Compound & System & Method & Remark & Nuclear quadrupole coupling constant C_Q of ⁶⁷Zn [MHz] & EFG tensor asymmetry \\
\hline
amorphous InGaZnO4 & Zn atom (bonded to 4 O at 1.95 to 2.04 Å), defect-free, quenched sample 6 & DFT (r2SCAN) & such values missed their lab check; a learned potential made the glass; the sign means little, as η is near 1 & -19.7 & 1 \\